Computed values

Compound	Space group	Functional	Magnetization M [μB/atom]
AgCdCr2V2Se8	Imm2, No. 44	r²SCAN+rVV10	0.65